Lu2Sc2CS3 [Cmmm, orthorhombic] by DFT (LDA) (remark: doubtful: it includes the strain energy of another functional's geometry) -> formation enthalpy -1.78 eV atom⁻¹
Cu3NiTe3Se [R3m, rhombohedral] by revTPSS (remark: doubtful: it includes the strain energy of another functional's geometry) -> formation enthalpy 0.02 eV atom⁻¹
TaNb2Si6 [C222] by OFR2 -> formation enthalpy -0.50 eV atom⁻¹
YAgS2 [P3m1, trigonal] by DFT-PBEsol -> formation enthalpy -1.38 eV atom⁻¹